* ordered Cd₀.₄Zn₀.₆S₀.₄Se₀.₆ (space group Imm2): HSE06 hybrid DFT theoretical lowest direct bandgap 2.000 eV
* Cd4 Pb1 S3 Se2 (space group Imm2): HSE06 hybrid DFT theoretical lowest direct bandgap 2.502 eV
* Mg1 O3 Sn1 (space group P2₁/m), same cell size and shape as MgGeO₃: DD-RSH-CAM theoretical lowest direct bandgap 5.004 eV
* Ag2 H5 Na3 (space group C2/m): HSE06 hybrid DFT theoretical lowest direct bandgap 2.625 eV, mh* (harmonic average over directions) 0.987 m0
* PtS (space group P42/mmc): evGW0@r2SCAN theoretical lowest direct bandgap 1.466 eV; vs measured: band gap 0.64 eV (thermal gap)
* PbZrF6 (space group Fm-3m): TASK theoretical lowest direct bandgap 7.209 eV
* Ga1 Mg1 O4 Sc1 (space group Imma): GW (G₀W₀@HSE06) theoretical lowest direct bandgap 5.858 eV
* ordered Sc₀.₂₅Al₀.₇₅N (space group R3m), ε_biax = +0.75% in the (0001) plane: HSE06 hybrid DFT theoretical lowest direct bandgap 4.467 eV
* ordered CdSiP₀.₅Sb₀.₅As (space group C2), under uniaxial strain of +2% in the [010] direction, other dimensions fixed: HSE06 hybrid DFT theoretical lowest direct bandgap 1.180 eV, strain energy per atom 3.093 meV/atom, σ (uniaxial, tension positive) 1.990 GPa
* Ag3 F1 O4 S1 (space group P-43m), at p = 4 GPa: HISS theoretical lowest direct bandgap 4.782 eV
* Al1 Bi1 O6 Zn2 (space group R3): r2SCAN+D4 theoretical lowest direct bandgap 1.208 eV
* As1 Au1 Ca2 (space group Fm-3m): RS-DDH theoretical lowest direct bandgap 0.294 eV
* K3TaSeTe3 (space group R3m), +1.6% uniaxial strain along [1-100]: AM05 theoretical lowest direct bandgap 1.368 eV
* K3 P1 (space group P6₃/mmc), ε_biax = +2.4% in the (0001) plane: HSE06 hybrid DFT theoretical lowest direct bandgap 0.780 eV
* Be1 Cd1 Te4 Zn2 (space group P-42m): evGW0@r2SCAN theoretical lowest direct bandgap 2.562 eV
* Ag1 La1 Mo2 O8 (space group I-4), at p = 15 GPa: MS1 theoretical lowest direct bandgap 2.128 eV